Crystal	Symmetry	Case	Method	Work of adhesion W$_{ad}$ on Cu(001) (r2SCAN) [J/m²]	Ratio of work of adhesion to work of cohesion for the interface with Cu(001) (DFT-r2SCAN)
Mg2Pd8P	P4/mmm	-	r2SCAN	3.10	0.89
Ti$_2$AlSi$_2$	Pmmn	partner: Cu(001)	r2SCAN	3.32	0.95